Calculated properties

a-AlBSiOxNy (Al:B:Si = 51:25:24, O:N = 81:19)
functional: r²SCAN
remark: a learned potential made the glass
static dielectric constant: 6.85

a-Hf0.58Al0.25Ta0.17O1.96
functional: r2SCAN with HSE06's shift
remark: a learned potential made the glass
computed Tauc band gap: 5.02 eV
n at 633 nm: 2.028

a-Si0.81Y0.19O1.905
functional: r²SCAN
remark: a learned potential made the glass
static dielectric constant: 5.88

a-Sn0.57Si0.25W0.18O2.18
functional: r2SCAN with HSE06's shift
remark: a learned potential made the glass
computed Tauc band gap: 3.84 eV
n at 633 nm: 1.885